## Ba2CaAu (P4/mmm)
DFT (PBEsol) results
bulk modulus: 20 GPa

## Mg5Zn2O7 (I4/mmm)
hybrid DFT (HSE06) results
calculated band gap Eg: 4.4 eV